At the r2SCAN level, lithium titanyl phosphate (P2<sub>1</sub>/c, No. 14) shows an E<sub>ST</sub> (electron) of 0.79 eV, an energy of the self-trapped electron level below the conduction band edge of 1.76 eV and a depth of the small electron polaron state localised on titanium of 1.76 eV.